DFT results

rhombohedral CrAlF6 (space group R-3, rhombohedral); SevenNet-0 (machine-learned potential); shear modulus (Hill average) 45.90 GPa; Young's modulus (Hill average) 97.99 GPa; elastic constant C11 86.98 GPa; elastic constant C12 -21.04 GPa; elastic constant C13 30.44 GPa; elastic constant C33 129.8 GPa
cubic Mn8InCo15Si8 (space group F-43m, cubic); PBEsol+DMFT; largest lasting moment of a d shell in the paramagnet 3.334 μB; largest instantaneous moment of a d shell 3.528 μB
tetragonal BaCaGa (space group P4/nmm, tetragonal); GGA-PBEsol; density of states within about 0.2 eV of the Fermi level 1.685 states/eV per atom; shear modulus (Hill average) 7.38 GPa; Young's modulus (Hill average) 19.87 GPa; elastic constant C11 29.68 GPa; elastic constant C12 19.58 GPa; elastic constant C13 16.93 GPa
tetragonal FeAuZn (space group P4/nmm, tetragonal); r²SCAN; net moment 0.9 μB/atom
cubic RuFeRhGa (space group F-43m, cubic); r²SCAN; theoretical band gap 0.0 eV
tetragonal LaHf2Ir2(100) (space group I4/mmm, tetragonal), 4.5 Å slab; GGA-PBEsol; surface energy 1.6 J/m2
triclinic In6As5Sb (space group P-1, triclinic), Li(i)⁰, supercell size: 24 atoms; GGA-PBEsol; density of states within about 0.4 eV of the Fermi level 0.432 states/eV per atom
trigonal BaCa2MgSi2O8 (space group P-3, trigonal); GGA-PBEsol; elastic constant C44 63.32 GPa; Poisson's ratio (Hill average) 0.262; longitudinal speed of sound in a polycrystal 6.885 km/s; transverse speed of sound in a polycrystal 3.908 km/s; elastic Debye temperature 560.5 K
tetragonal VMo(001) (space group P4/nmm, tetragonal), 12.2 Å slab; r²SCAN (remark: doubtful: the cells may differ in a second way, such as a distortion that only some of them made, so their differences needn't come from the stated change); surface energy 3.5 J/m2
tetragonal Y5Al3C4 (space group P4/mbm, tetragonal), P(C) (next to 1 Al), substituted fraction x = 1/16; GGA-PBEsol; substitution energy -0.9 eV
tetragonal Cs2Rb2OBr2 (space group I4/mmm, tetragonal); HSE; theoretical widest gap near the Fermi level 2.087 eV; theoretical gap between filled and empty levels 2.087 eV
La2Zn2Al3 (space group P21/m), neutral Al vacancy (9-fold site), 28-atom cell; r²SCAN; mean outward shift of the defect site's first shell of neighbours 0.074 Å; largest shift of a host atom 0.401 Å
triclinic AgAuIn2Te8 (space group P-1, triclinic); GGA-PBEsol; elastic Debye temperature 174.7 K
tetragonal DyBiV2O8 (space group I-4m2, tetragonal); TASK; largest spin moment on one atom 4.834 μB
monoclinic CuAgZnSiS2Te2 (space group C2, monoclinic); optB88-vdW (remark: doubtful: it includes the strain energy of another functional's geometry); energy of mixing from Cu2ZnSiS2Te2 and Ag2ZnSiS2Te2 in the Fmm2 structure 3.703 meV/atom
tetragonal Ca2ScRh7P3 (space group I-4m2, tetragonal), Va(P)⁰ (5-fold site), supercell size: 26 atoms; r2SCAN+D3(BJ); density of states within about 0.4 eV of the Fermi level 0.601 states/eV per atom
MgScNi, (001) slab, thickness ≈ 8 Å, indices referred to the ordered cell, In substituted for the outermost Mg; HSE; density of states within about 0.2 eV of the Fermi level 0.428 states/eV per atom
tetragonal Zr4CN3(110) (space group P4/mmm, tetragonal), 6.9 Å slab; r²SCAN; surface energy 1.6 J/m2
tetragonal Pd3Al (space group P4/mbm, tetragonal); HSEsol; density of states within about 0.4 eV of the Fermi level 0.327 states/eV per atom
monoclinic TiVS3 (space group P2_1/m, monoclinic); MACE-MPA-0 (machine-learned potential); lowest optical phonon at the zone centre (negative if imaginary) 113.5 cm⁻¹
orthorhombic ZnSnAsSb (space group I2_12_12_1, orthorhombic); SevenNet-0 (machine-learned potential); shear modulus (Hill average) 12.83 GPa; Young's modulus (Hill average) 35.26 GPa; Poisson's ratio (Hill average) 0.374; longitudinal speed of sound in a polycrystal 3.433 km/s; transverse speed of sound in a polycrystal 1.539 km/s; elastic Debye temperature 167.9 K
monoclinic Sr3Cu2Sn4(001) (space group C2/m, monoclinic), 9.1 Å slab; vdW-DF-cx; density of states within about 0.2 eV of the Fermi level 0.332 states/eV per atom
orthorhombic Ti3Ni2Si3 (space group Cmcm, orthorhombic), Va(Ti)⁰ (15-fold site), supercell size: 48 atoms, reference: pure elements; vdW-DF2 (remark: doubtful: it includes the strain energy of another functional's geometry); defect formation energy 2.4 eV
Y4HfC3N2 (space group Cm); HSE (remark: doubtful: it includes the strain energy of another functional's geometry); energy of formation -0.9 eV/atom